Simulation summary

ReIrSi3 in Pbcn was studied in DFT (r2SCAN), where its G-modulus equals 132 GPa and its Young's modulus (Y) equals 334 GPa. Within the tool for HSE06 with many-body dispersion, GaSiTe in #166 (scheme: MBD-FI, parts: layers) is found to have an exfoliation energy per unit area from dispersion-uncorrected HSE06 of -1.9 meV/Å². wurtzite CdSe was studied in HSEsol, where its low-frequency dielectric constant equals 9.2. Experimentally, it has a static permittivity of 9.53 (300 K, for shear acoustic mode). Within DFT (r2SCAN), CaYAl$_6$ in #123 is found to have an enthalpy of formation of -0.29 eV atom⁻¹.